Simulation summary

| Formula | Method | Remark | Thermochemical threshold Eth(0 K) [eV] |
|---|---|---|---|
| dissociative electron attachment to gas-phase HfBr3 yielding Br⁻ and HfBr2 | CCSD(T)//ωB97X-D3(BJ) | not checked against measurements | 1.16 |
| the gas-phase ion-pair formation e⁻ + HfCp2(OH) → HfCp(OH)⁺ + Cp⁻ + e⁻ | r2SCAN-D4//ωB97X-D3(BJ) | not checked against measurements | 8.63 |